Relaxed structures from a DFT study of these cases:
- an O vacancy with added 2 H near the interface of SiO2 on the polar faces of Al0.25Ga0.75N
- an O vacancy near the interface of SiO2 on the polar faces of Al0.25Ga0.75N

They can include metastable forms and reference structures, such as a clean host or a free molecule. Learned potentials proposed many of the starting structures, and made any amorphous part.

A periodic cell (Al20Ga59H8N75O72Si33, charge +4), relaxed in r2SCAN:
267
Lattice="11.4786 0 0 -0.4415 11.4701 0 0.8757 -0.6175 24.9292" pbc="T T T"
N 8.489 7.182 0.505
N 2.289 8.836 0.456
N 4.617 11.066 0.594
N 9.398 4.154 0.717
N 3.288 5.716 0.739
N 0.153 6.441 0.732
N 5.417 7.934 0.693
N 6.237 4.894 0.772
N 7.779 10.323 0.848
N 1.869 0.411 0.886
N 7.221 1.903 0.895
N 1.024 3.39 0.885
N 10.747 9.567 0.864
N 10.366 1.129 0.955
N 4.126 2.699 0.984
Ga 10.286 7.714 1.233
Ga 4.086 9.301 1.206
Ga 6.784 0.082 1.35
Ga 3.737 0.847 1.307
Ga 8.025 5.408 1.258
Ga 1.916 7.032 1.269
Ga 7.209 8.517 1.306
Al 1.046 10.063 1.29
Ga 9.009 2.388 1.423
Ga 2.777 3.977 1.442
Ga 11.147 4.697 1.361
Al 5.013 6.177 1.381
Al 0.584 1.65 1.479
Ga 5.906 3.169 1.514
Al 9.475 10.855 1.451
N 10.265 7.724 3.23
N 4.095 9.228 3.229
N 1.09 9.987 3.225
N 6.764 0.089 3.323
N 3.712 0.852 3.302
N 11.16 4.688 3.33
N 8.027 5.447 3.269
N 4.996 6.221 3.295
N 1.962 7.015 3.274
N 7.149 8.487 3.27
N 9.433 10.801 3.34
N 0.613 1.641 3.362
N 8.969 2.401 3.392
N 5.901 3.202 3.441
N 2.796 3.995 3.395
Ga 1.944 0.327 3.882
Ga 4.112 2.645 3.94
Ga 9.377 4.21 3.932
Al 6.306 4.978 3.916
Al 3.251 5.754 3.905
Ga 0.159 6.49 3.866
Ga 8.503 7.225 3.88
Al 5.409 7.994 3.857
Al 2.375 8.761 3.88
Ga 10.771 9.502 3.857
Ga 7.648 10.272 3.91
Ga 4.558 11.017 3.907
Ga 10.314 1.122 3.951
Ga 7.2 1.87 3.973
Ga 1.023 3.432 3.96
N 6.305 4.973 5.834
N 3.217 5.764 5.829
N 5.394 8.034 5.791
N 2.391 8.741 5.828
N 10.755 9.514 5.828
N 1.93 0.343 5.865
N 10.31 1.113 5.943
N 7.185 1.84 5.947
N 4.104 2.636 5.905
N 0.986 3.436 5.935
N 9.422 4.209 5.924
N 0.175 6.458 5.873
N 8.505 7.247 5.857
N 7.61 10.308 5.895
N 4.58 11.007 5.899
Ga 2.795 3.964 6.427
Al 11.171 4.712 6.429
Al 1.916 6.994 6.421
Ga 10.283 7.742 6.434
Ga 1.041 10.021 6.436
Ga 9.411 10.761 6.444
Al 6.741 0.077 6.465
Ga 3.699 0.832 6.489
Ga 0.621 1.611 6.475
Ga 8.96 2.398 6.466
Ga 5.875 3.188 6.47
Ga 8.052 5.476 6.492
Ga 4.994 6.258 6.48
Ga 7.153 8.504 6.473
Al 4.121 9.261 6.455
N 11.168 4.691 8.348
N 6.731 0.092 8.378
N 2.83 3.927 8.389
N 1.915 6.974 8.361
N 10.243 7.768 8.407
N 4.152 9.238 8.397
N 1.032 10.084 8.409
N 9.412 10.751 8.434
N 3.67 0.868 8.495
N 8.957 2.381 8.495
N 5.835 3.222 8.461
N 8.005 5.453 8.491
N 5.045 6.248 8.501
N 7.104 8.474 8.463
N 0.65 1.563 8.567
Ga 10.293 1.064 8.899
Ga 1.061 3.448 8.92
Ga 9.396 4.216 8.931
Ga 0.104 6.503 8.906
Ga 2.349 8.795 8.947
Ga 7.119 1.875 8.977
Al 4.097 2.666 8.96
Ga 3.273 5.7 9.011
Ga 7.601 10.266 8.978
Al 1.982 0.287 9.058
Al 6.28 4.949 9.104
Ga 8.484 7.264 9.081
Al 5.394 8.005 9.142
Ga 10.782 9.506 9.069
Ga 4.566 11.021 9.07
N 4.06 2.717 10.834
N 1.011 3.383 10.903
N 0.128 6.51 10.879
N 2.259 8.763 10.876
N 7.628 10.286 10.907
N 10.309 1.129 11.036
N 7.215 1.889 10.964
N 9.429 4.136 10.951
N 3.189 5.747 11.028
N 1.956 0.356 11.076
Al 0.61 1.611 11.079
Al 8.96 2.37 11.122
N 6.29 4.917 11.107
Al 1.87 7.014 11.107
N 8.492 7.242 11.068
N 5.306 8.073 11.138
N 10.774 9.54 11.063
N 4.56 11.014 11.127
Ga 11.218 4.712 11.301
Ga 9.385 10.774 11.36
Ga 3.778 0.96 11.498
Ga 8.104 5.428 11.512
Ga 5.81 3.072 11.585
Ga 2.765 3.933 11.627
Ga 6.815 0.11 11.687
Ga 10.284 7.758 11.742
Ga 7.15 8.554 11.694
Al 3.879 9.304 11.666
Ga 4.952 6.245 11.803
Ga 1.027 10.077 11.941
O 5.244 1.928 13.048
O 2.727 9.523 13.138
H 2.585 3.855 13.161
O 11.507 4.966 13.242
O 7.65 0.126 13.316
H 10.454 7.673 13.275
O 8.816 5.134 13.421
O 7.438 8.914 13.463
H 0.838 4.513 13.564
O 5.055 6.086 13.636
O 0.168 10.61 13.621
H 8.15 5.414 14.099
Si 7.599 10.321 14.238
Si 10.229 4.84 14.293
Si 5.345 2.307 14.634
O 6.514 3.474 14.72
Si 3.091 9.339 14.731
O 9.188 10.541 14.651
O 10.298 3.314 14.766
O 4.23 10.461 14.819
O 3.603 7.842 14.945
Si 10.736 10.915 14.884
Si 4.304 6.388 15.037
O 3.872 2.8 15.072
O 3.078 5.306 15.242
O 11.371 0.965 15.444
O 10.367 6.028 15.352
O 1.284 3.273 15.459
O 5.812 1.148 15.643
O 6.699 10.33 15.584
Si 11.341 2.551 15.813
Si 2.818 3.793 15.779
O 7.94 5.457 15.826
O 1.921 9.598 15.828
Si 5.278 11.024 15.908
Si 7.216 3.953 16.102
O 8.944 8.094 16.339
O 5.278 6.412 16.36
Si 9.158 6.476 16.36
O 10.963 9.879 16.361
O 8.305 2.9 16.621
O 6.068 4.111 17.209
Si 9.502 9.367 17.194
Si 1.05 9.461 17.174
O 10.777 2.837 17.303
O 4.674 10.639 17.341
O 3.001 3.75 17.353
O 8.509 10.592 17.45
Si 5.699 5.611 17.734
O 9.593 6.095 17.835
O 1.029 7.99 17.845
Si 9.256 2.79 17.946
O 1.327 10.629 18.238
O 7.061 6.079 18.521
O 10.119 8.997 18.629
O 9.066 1.398 18.698
Si 3.124 4.594 18.724
O 4.453 5.535 18.728
Si 8.434 -0.075 18.813
O 1.855 5.591 18.811
Si 5.3 -0.399 18.905
O 6.861 -0.005 18.976
O 8.808 3.973 18.965
Si 8.559 5.58 18.987
O 4.44 0.949 19.157
Si 1.398 7.086 19.22
Si 1.625 -0.343 19.822
O 3.283 3.446 19.821
O 4.444 9.782 19.8
O 2.643 7.84 19.9
O 2.054 1.189 20.043
Si 3.533 1.885 20.149
Si 9.964 9.79 20.084
O 8.57 10.582 20.075
O 11.622 6.87 20.235
O 11.121 10.895 20.217
O 9.005 6.277 20.347
Si 3.266 9.109 20.705
O 2.091 10.222 20.783
Si 10.245 7.04 21.077
O 9.987 8.632 21.17
O 4.318 1.944 21.546
O 5.777 -0.223 22.078
O 3.622 8.63 22.208
Si 5.241 1.185 22.622
O 10.163 6.472 22.608
O 5.361 4.198 23.245
O 1.548 7.307 23.25
O 6.137 8.648 23.164
O 11.491 4.26 23.308
O 6.448 1.945 23.399
O 10.18 1.91 23.416
O 8.791 4.128 23.41
O 2.756 4.698 23.357
O 7.408 6.267 23.397
O 1.547 0.879 23.512
O 8.757 8.334 23.549
Si 2.699 8.371 23.549
Ga 6.02 10.391 23.513
O 8.208 -0.558 23.567
O 4.675 6.616 23.554
O 10.345 10.347 23.609
Ga 7.027 3.726 23.744
Ga 1.194 5.564 23.701
Si 8.967 6.747 23.69
O 2.031 9.866 23.667
O 4.132 0.663 23.762
Si 10.211 3.458 23.821
Si 6.15 7.243 23.838
Ga 11.279 0.591 23.891
Si 4.206 5.077 23.858
Si 8.87 9.859 23.998
Si 2.717 -0.053 24.051
H 8.066 1.265 24.797
H 1.925 2.76 24.787
H 11.564 9.047 24.771
H 5.096 2.133 24.899

A periodic cell (Al20Ga59H8N75O72Si33, charge +4), relaxed in r2SCAN:
267
Lattice="11.4786 0 0 -0.4415 11.4701 0 0.8757 -0.6175 24.9292" pbc="T T T"
N 2.279 8.847 0.45
N 8.479 7.198 0.505
N 4.605 11.075 0.589
N 9.386 4.166 0.706
N 3.276 5.725 0.732
N 0.142 6.453 0.723
N 5.409 7.943 0.688
N 6.226 4.905 0.761
N 7.768 10.334 0.838
N 1.857 0.419 0.878
N 10.353 1.14 0.948
N 7.207 1.914 0.886
N 1.012 3.4 0.878
N 10.737 9.58 0.856
N 4.111 2.709 0.979
Ga 10.276 7.726 1.23
Ga 4.075 9.308 1.203
Ga 6.772 0.093 1.346
Ga 3.723 0.857 1.307
Ga 8.013 5.42 1.253
Ga 1.905 7.041 1.264
Ga 7.196 8.53 1.307
Al 1.035 10.073 1.29
Ga 8.994 2.4 1.415
Ga 2.763 3.988 1.441
Ga 11.134 4.708 1.355
Al 5 6.187 1.377
Al 9.462 10.865 1.446
Al 0.572 1.661 1.475
Ga 5.891 3.18 1.506
N 10.248 7.735 3.221
N 4.076 9.238 3.224
N 1.071 10 3.224
N 6.743 0.1 3.315
N 3.692 0.864 3.301
N 11.143 4.701 3.321
N 8.007 5.459 3.257
N 4.977 6.232 3.289
N 1.945 7.027 3.265
N 7.128 8.498 3.265
N 9.413 10.812 3.333
N 0.596 1.654 3.358
N 8.948 2.414 3.382
N 5.88 3.214 3.431
N 2.777 4.008 3.392
Ga 1.924 0.339 3.885
Ga 10.294 1.136 3.941
Ga 4.093 2.659 3.939
Ga 9.358 4.224 3.924
Al 6.286 4.989 3.912
Al 3.232 5.768 3.905
Ga 0.142 6.503 3.863
Ga 8.485 7.236 3.874
Al 5.389 8.003 3.858
Al 2.356 8.771 3.877
Ga 10.749 9.511 3.854
Ga 7.626 10.283 3.905
Ga 4.537 11.026 3.904
Ga 7.177 1.883 3.965
Ga 1.004 3.447 3.958
N 6.279 4.985 5.825
N 3.192 5.78 5.827
N 8.482 7.257 5.844
N 5.367 8.043 5.79
N 2.366 8.753 5.822
N 10.726 9.522 5.822
N 1.902 0.357 5.873
N 10.285 1.127 5.93
N 7.154 1.852 5.934
N 4.079 2.65 5.905
N 0.963 3.453 5.934
N 9.399 4.226 5.906
N 0.155 6.475 5.863
N 7.579 10.319 5.884
N 4.55 11.015 5.895
Ga 8.93 2.417 6.448
Ga 2.774 3.983 6.43
Al 11.145 4.733 6.424
Al 1.891 7.01 6.428
Ga 10.256 7.746 6.435
Ga 1.012 10.027 6.428
Ga 9.379 10.774 6.426
Al 6.711 0.09 6.456
Ga 3.678 0.846 6.487
Ga 0.589 1.632 6.466
Ga 5.851 3.205 6.474
Ga 8.025 5.488 6.488
Ga 4.97 6.264 6.488
Ga 7.131 8.509 6.468
Al 4.092 9.268 6.459
N 11.139 4.723 8.334
N 6.689 0.104 8.366
N 2.809 3.953 8.393
N 1.888 7 8.368
N 10.209 7.766 8.406
N 4.114 9.242 8.407
N 0.985 10.089 8.399
N 9.364 10.767 8.409
N 3.642 0.88 8.499
N 8.918 2.401 8.451
N 5.807 3.24 8.463
N 7.973 5.463 8.469
N 5.019 6.251 8.505
N 7.08 8.473 8.451
N 0.606 1.59 8.588
Ga 10.232 1.083 8.871
Ga 1.032 3.496 8.907
Ga 9.365 4.235 8.927
Ga 0.084 6.522 8.936
Al 1.94 0.297 9.012
Ga 7.093 1.888 8.963
Al 4.072 2.686 8.963
Ga 3.241 5.732 9.035
Ga 2.307 8.813 8.973
Ga 10.717 9.515 9.036
Ga 7.553 10.269 8.955
Al 6.267 4.964 9.129
Ga 8.451 7.251 9.099
Al 5.373 8.005 9.137
Ga 4.538 11.019 9.074
N 4.032 2.715 10.845
Al 0.561 1.645 10.947
N 7.19 1.897 10.939
N 0.993 3.415 10.882
N 9.41 4.143 10.896
N 11.588 6.529 10.912
N 2.202 8.825 10.924
N 7.556 10.292 10.877
N 1.889 0.368 11.011
N 10.263 1.146 11.001
N 10.666 9.552 11.021
Al 8.928 2.397 11.124
N 6.282 4.927 11.133
N 3.161 5.783 11.053
N 8.46 7.225 11.079
N 5.302 8.059 11.108
Al 1.841 7.054 11.212
N 4.519 11.001 11.158
Ga 11.179 4.72 11.325
Ga 9.296 10.809 11.324
Ga 3.707 0.936 11.405
Ga 5.795 3.087 11.581
Ga 2.735 3.95 11.623
Ga 6.782 0.136 11.685
Ga 8.112 5.411 11.673
Ga 7.133 8.55 11.675
Al 3.896 9.243 11.711
Ga 4.947 6.251 11.82
Ga 10.228 7.76 11.752
Ga 0.89 10.101 11.787
O 5.34 1.973 13.066
H 2.585 3.866 13.161
O 7.767 0.176 13.256
O 11.523 4.875 13.253
H 10.441 7.728 13.282
O 3.044 8.999 13.256
O 8.863 5.04 13.357
O 7.454 8.962 13.434
H 0.871 4.472 13.589
O 0.283 10.525 13.58
O 5.021 6.196 13.662
Si 10.162 4.828 14.22
Si 7.657 10.362 14.196
Si 5.366 2.347 14.635
O 9.262 10.556 14.611
O 10.274 3.263 14.804
O 6.48 3.563 14.775
Si 3.276 9.211 14.835
O 4.211 10.529 14.816
Si 10.831 10.866 14.822
O 3.887 2.831 15.053
Si 4.405 6.375 15.135
O 3.106 5.359 15.272
O 11.489 0.94 15.351
O 1.324 3.312 15.427
O 10.419 5.95 15.35
O 3.929 7.883 15.448
O 6.735 10.409 15.531
O 5.849 1.199 15.653
Si 11.443 2.511 15.748
H 9.048 2.862 15.668
Si 2.857 3.837 15.766
O 1.985 9.509 15.8
Si 5.3 11.067 15.879
O 8.008 5.466 15.956
Si 7.202 4.071 16.103
Si 9.245 6.481 16.34
O 9.022 8.098 16.275
O 11.032 9.871 16.322
O 5.436 6.098 16.389
O 8.419 2.898 16.465
Si 1.121 9.424 17.146
Si 9.565 9.361 17.144
O 10.847 2.733 17.253
O 3.049 3.744 17.338
O 4.719 10.648 17.315
O 6.291 3.966 17.412
O 8.557 10.582 17.407
Si 9.371 2.755 17.942
Si 5.799 5.478 17.859
O 9.663 6.187 17.853
O 1.071 7.973 17.86
O 1.377 10.61 18.199
O 9.044 1.383 18.637
O 7.12 6.047 18.635
O 10.155 8.987 18.587
Si 3.147 4.56 18.73
Si 8.454 -0.12 18.773
O 8.903 3.978 18.847
O 4.514 5.448 18.793
O 1.894 5.575 18.797
Si 5.325 -0.412 18.886
O 6.89 -0.03 18.959
Si 8.656 5.597 18.982
O 4.47 0.938 19.146
Si 1.458 7.072 19.226
Si 1.656 -0.386 19.788
O 3.25 3.403 19.814
O 4.473 9.773 19.786
O 2.73 7.795 19.887
O 2.079 1.142 20.032
Si 9.996 9.761 20.046
O 8.606 10.565 20.038
Si 3.547 1.852 20.143
O 11.147 10.87 20.172
O 11.704 6.869 20.272
O 9.124 6.179 20.38
Si 3.307 9.083 20.696
O 2.099 10.161 20.748
Si 10.317 7.02 21.103
O 10.003 8.604 21.131
O 4.332 1.941 21.534
O 5.769 -0.227 22.079
O 3.639 8.629 22.21
Si 5.245 1.186 22.623
O 10.204 6.497 22.645
O 5.352 4.195 23.239
O 1.55 7.317 23.237
O 6.144 8.653 23.157
O 11.489 4.262 23.296
O 2.751 4.712 23.344
O 6.453 1.949 23.391
O 10.175 1.919 23.402
O 8.785 4.132 23.39
O 7.418 6.281 23.391
O 1.541 0.888 23.502
O 4.681 6.617 23.545
Si 2.698 8.382 23.544
O 8.761 8.351 23.528
Ga 6.013 10.392 23.518
O 8.199 -0.546 23.556
O 2.036 9.88 23.644
O 10.337 10.362 23.594
Ga 7.022 3.734 23.74
Ga 1.186 5.574 23.696
Si 8.973 6.769 23.694
O 4.125 0.678 23.757
Si 10.205 3.466 23.811
Si 6.153 7.248 23.834
Ga 11.274 0.603 23.888
Si 4.201 5.083 23.851
Si 2.712 -0.042 24.044
Si 8.863 9.874 23.988
H 8.049 1.275 24.788
H 1.914 2.77 24.781
H 11.555 9.06 24.763
H 5.072 2.144 24.894

A periodic cell (Al20Ga59H8N75O72Si33, charge +4), relaxed in r2SCAN:
267
Lattice="11.4786 0 0 -0.4415 11.4701 0 0.8757 -0.6175 24.9292" pbc="T T T"
N 8.517 7.174 0.492
N 2.317 8.828 0.454
N 4.649 11.06 0.593
N 9.43 4.146 0.705
N 3.318 5.705 0.735
N 0.185 6.433 0.732
N 5.443 7.929 0.69
N 6.267 4.887 0.767
N 7.811 10.321 0.847
N 1.902 0.402 0.879
N 10.397 1.121 0.949
N 7.255 1.895 0.889
N 1.056 3.38 0.879
N 10.779 9.562 0.861
N 4.16 2.688 0.977
Ga 10.318 7.708 1.233
Ga 4.116 9.295 1.213
Ga 3.769 0.839 1.316
Ga 8.058 5.4 1.258
Ga 1.948 7.022 1.276
Ga 7.239 8.512 1.307
Al 1.077 10.054 1.298
Ga 6.816 0.077 1.359
Ga 9.041 2.382 1.426
Ga 2.811 3.965 1.442
Ga 11.178 4.687 1.362
Al 5.044 6.169 1.381
Al 0.617 1.641 1.481
Ga 5.939 3.16 1.513
Al 9.508 10.848 1.458
N 10.3 7.716 3.224
N 4.131 9.219 3.23
N 1.125 9.977 3.227
N 6.802 0.08 3.325
N 3.748 0.842 3.303
N 11.195 4.678 3.323
N 8.064 5.439 3.262
N 5.033 6.212 3.291
N 1.999 7.006 3.271
N 7.185 8.479 3.267
N 9.47 10.792 3.343
N 0.648 1.63 3.358
N 9.005 2.392 3.388
N 5.94 3.192 3.437
N 2.833 3.986 3.388
Ga 1.978 0.318 3.888
Ga 4.15 2.638 3.943
Ga 9.413 4.2 3.936
Al 6.343 4.969 3.917
Al 3.288 5.744 3.907
Ga 0.193 6.481 3.868
Ga 8.54 7.216 3.885
Al 5.448 7.983 3.862
Al 2.412 8.751 3.885
Ga 10.806 9.491 3.868
Ga 7.686 10.262 3.92
Ga 4.597 11.007 3.914
Ga 10.35 1.114 3.961
Ga 7.238 1.862 3.98
Ga 1.059 3.423 3.958
N 6.347 4.964 5.828
N 3.258 5.753 5.824
N 5.44 8.022 5.793
N 2.433 8.729 5.828
N 10.796 9.501 5.837
N 1.969 0.332 5.863
N 10.349 1.102 5.947
N 7.227 1.828 5.949
N 4.146 2.628 5.902
N 1.026 3.426 5.92
N 9.461 4.197 5.918
N 0.214 6.449 5.863
N 8.548 7.237 5.856
N 7.654 10.295 5.902
N 4.625 10.995 5.899
Ga 2.831 3.954 6.428
Al 11.213 4.701 6.429
Al 1.953 6.978 6.423
Ga 1.084 10.011 6.441
Al 6.786 0.065 6.473
Ga 3.741 0.822 6.484
Ga 0.663 1.608 6.48
Ga 9.001 2.392 6.481
Ga 5.919 3.182 6.474
Ga 8.093 5.466 6.498
Ga 5.035 6.243 6.486
Ga 10.325 7.726 6.45
Ga 7.199 8.489 6.488
Al 4.165 9.247 6.456
Ga 9.453 10.75 6.457
N 11.216 4.681 8.329
N 6.78 0.076 8.387
N 2.869 3.914 8.38
N 1.954 6.953 8.354
N 10.289 7.748 8.424
N 4.2 9.223 8.394
N 1.085 10.072 8.417
N 3.718 0.857 8.477
N 0.698 1.56 8.544
N 9 2.371 8.507
N 5.886 3.214 8.457
N 8.049 5.445 8.477
N 5.09 6.233 8.502
N 7.155 8.46 8.479
N 9.461 10.738 8.455
Ga 10.35 1.062 8.896
Al 4.143 2.657 8.945
Ga 1.099 3.45 8.944
Ga 0.147 6.472 8.937
Ga 2.399 8.762 8.935
Al 2.028 0.292 9.046
Ga 7.16 1.864 8.983
Ga 9.451 4.227 8.952
Ga 3.314 5.681 9.016
Ga 7.646 10.248 8.996
Al 6.337 4.941 9.121
Ga 8.528 7.232 9.116
Al 5.44 7.987 9.142
Ga 10.836 9.484 9.068
Ga 4.606 11.012 9.062
N 4.114 2.702 10.801
N 1.065 3.376 10.906
N 9.48 4.136 10.905
N 0.174 6.485 10.9
N 2.326 8.724 10.866
N 7.687 10.266 10.94
N 10.36 1.128 11.04
N 7.26 1.872 10.984
N 3.231 5.721 11.023
N 2.011 0.359 11.059
Al 0.663 1.616 11.11
Al 9.01 2.387 11.072
N 6.336 4.908 11.111
Al 1.911 6.976 11.134
N 8.538 7.212 11.097
N 5.351 8.057 11.14
N 10.844 9.529 11.084
N 4.604 11.003 11.112
Ga 9.454 10.771 11.323
Ga 11.261 4.681 11.448
Ga 3.842 0.969 11.513
Ga 5.843 3.069 11.565
Ga 2.808 3.908 11.646
Al 3.937 9.299 11.631
Ga 6.858 0.091 11.68
Ga 8.156 5.382 11.659
Ga 10.338 7.72 11.747
Ga 7.2 8.514 11.704
Ga 4.989 6.214 11.79
Ga 1.121 10.07 11.836
O 5.175 1.876 13.036
O 2.676 9.639 13.098
H 2.797 3.732 13.164
O 11.44 4.845 13.267
H 10.497 7.718 13.292
O 7.547 0.081 13.381
O 8.695 4.972 13.397
O 7.378 8.866 13.5
O 4.998 6.073 13.632
O 0.195 10.856 13.684
Si 10.114 4.965 14.101
Si 7.531 10.267 14.256
Si 5.268 2.234 14.622
O 9.154 10.505 14.634
O 6.37 3.461 14.704
Si 3.039 9.306 14.662
O 3.346 7.744 14.788
O 4.325 10.252 14.78
O 10.143 3.327 14.903
Si 10.69 10.798 14.88
Si 4.178 6.363 14.979
O 3.797 2.666 15.138
O 3.029 5.212 15.221
O 10.213 6.034 15.311
H 9.245 3.178 15.417
O 1.237 3.109 15.506
O 5.767 1.061 15.607
O 6.733 10.304 15.677
O 11.039 0.928 15.814
Si 2.776 3.724 15.775
O 7.703 5.646 15.824
O 1.93 9.634 15.812
Si 5.258 10.94 15.898
Si 11.283 2.674 15.965
Si 7.045 4.157 15.989
Si 9.004 6.538 16.264
O 8.861 8.18 16.31
O 10.965 9.842 16.335
O 5.083 6.508 16.351
H 10.409 0.675 16.536
O 8.271 3.148 16.498
O 5.966 4.213 17.173
Si 1.087 9.443 17.162
Si 9.487 9.382 17.184
O 4.556 10.594 17.3
O 10.64 2.959 17.408
O 2.875 3.731 17.36
O 8.696 10.785 17.393
Si 5.557 5.712 17.706
O 9.42 6.159 17.763
O 1.017 7.981 17.829
Si 9.064 2.973 17.962
O 1.314 10.627 18.216
O 6.885 6.229 18.52
O 8.825 1.539 18.598
O 10.044 9.011 18.632
Si 8.402 -0.009 18.749
Si 3.039 4.577 18.727
O 4.327 5.565 18.709
O 6.837 -0.145 18.828
O 1.748 5.55 18.848
Si 5.25 -0.451 18.856
Si 8.389 5.744 18.949
O 8.573 4.11 18.971
O 4.469 0.937 19.137
Si 1.346 7.071 19.222
Si 1.628 -0.357 19.814
O 3.279 3.427 19.807
O 4.399 9.752 19.776
O 2.608 7.799 19.892
O 2.086 1.164 20.029
O 8.573 10.71 20.022
Si 3.561 1.871 20.139
Si 9.931 9.85 20.072
O 11.537 6.928 20.197
O 11.107 10.934 20.167
O 8.897 6.421 20.293
Si 3.239 9.066 20.699
O 2.05 10.169 20.767
Si 10.168 7.106 21.052
O 9.932 8.706 21.168
O 4.358 1.935 21.523
O 5.807 -0.235 22.067
O 3.627 8.595 22.187
O 10.121 6.48 22.549
Si 5.275 1.175 22.613
O 5.385 4.189 23.238
O 6.141 8.643 23.156
O 11.494 4.293 23.286
O 2.781 4.688 23.349
O 1.562 7.303 23.25
O 6.482 1.94 23.378
O 10.232 1.914 23.39
O 8.812 4.117 23.397
O 7.417 6.262 23.391
O 1.577 0.862 23.497
Ga 6.045 10.386 23.519
O 8.235 -0.566 23.552
O 4.689 6.609 23.551
O 8.767 8.332 23.553
Si 2.724 8.356 23.555
O 2.078 9.861 23.65
O 10.368 10.345 23.593
O 4.16 0.663 23.745
Ga 7.05 3.721 23.747
Ga 1.225 5.558 23.709
Si 8.972 6.743 23.687
Si 10.238 3.459 23.812
Si 6.163 7.24 23.84
Ga 11.31 0.587 23.896
Si 4.23 5.066 23.858
Si 2.751 -0.06 24.048
Si 8.897 9.858 24
H 8.099 1.255 24.792
H 1.96 2.749 24.782
H 11.596 9.044 24.768
H 5.125 2.119 24.892
